| compound | space group | case | method | remark | vacuum work function [eV] |
|---|---|---|---|---|---|
| CrCoP₂(001) slab | #11 | film 5.8 angstroms in thickness | HSE03 | doubtful | 5.39 |